Crystal  Space group  Case  Method  Remark  Result
LaBiO₂Se (010)  P2₁/m  d_slab = 6.1 Å  r²SCAN+D4  -  surface energy 0.81 J/m²
Ti4InSnC2  P-6m2  -  PBEsol+DMFT  -  largest lasting moment of a d shell in the paramagnet 0.048 μB; largest instantaneous moment of a d shell 1.579 μB
RhPtAl₂  P4/mmm  -  rVV10  -  calculated band gap 0.00 eV
Ag₅BiTe₆  C2/m  neutral interstitial tellurium (Teᵢ), 36-atom cell, chemical potentials of the pure elements  HSE06  doubtful: it includes the strain energy of another functional's geometry  defect formation energy 0.44 eV
Ca₂PdH₄ (100)  I4/mmm  d_slab = 7.0 Å  PET-OMAD-S (machine-learned potential)  -  surface energy 0.90 J/m²
SrCaH2B5O10Cl  P1  Al substituting for B (site 5 of 5), 1 in 10  HSE06  -  calculated widest gap near the Fermi level 6.805 eV; calculated gap between filled and empty levels 6.805 eV
FeB  Cmcm  -  PBEsol+DMFT  -  largest lasting moment of a d shell in the paramagnet 0.800 μB; largest instantaneous moment of a d shell 1.837 μB
HfAsO₄F  C2/m  neutral interstitial arsenic (Asᵢ), 28-site supercell  GAM  -  calculated gap between filled and empty levels 0.707 eV
Zn₂SSe  P1  -  r²SCAN+D3(BJ)  -  calculated widest gap near the Fermi level 2.245 eV; calculated gap between filled and empty levels 2.245 eV
IrCuAl₂  Cmme  gallium on the aluminum site (Ga(Al)) (14-fold site), site fraction 1/24  r2SCAN  -  density of states within about 0.4 eV of the Fermi level 0.088 states/eV per atom
TiRu₄Al₃  I4/mmm  -  r2SCAN  -  density of states within about 0.4 eV of the Fermi level 0.652 states/eV per atom
Pt₆Ge₃Si  C2/m  gold on the platinum site (Au(Pt)) (next to 3 Ge, 5 Pt and 2 Si), site fraction 1/18  OFR2  doubtful: it includes the strain energy of another functional's geometry  substitution energy 0.93 eV
MgTaRu₂  Fm-3m  -  r²SCAN+rVV10  -  density of states within about 0.2 eV of the Fermi level 0.720 states/eV per atom; mean Fermi velocity 4.230 10⁵ m/s
In₂GaAl₂P₃Sb₂  C2  -  SevenNet-0+D3(BJ) (machine-learned potential)  -  longitudinal speed of sound in a polycrystal 4.448 km/s; transverse speed of sound in a polycrystal 2.181 km/s; elastic Debye temperature 248.1 K
Al₆C₃N₂  R-3m  -  HSE06  -  calculated gap between filled and empty levels 0.373 eV
Rb3AuBr2  I4/mmm  Na substituting for Rb (next to 4 Au and 2 Br), 1 in 15  PET-MAD-S 1.6+D3(BJ) (machine-learned potential)  -  substitution energy 0.59 eV